First-principles data

Q: What does r²SCAN give for Cr5NiIr6 in Immm?
A: The magnetization M is 0.00 μB/atom.

Task: estimate the r²SCAN result for rhombohedral MoMnFe in R-3m.
Answer: magnetization M 0.23 μB/atom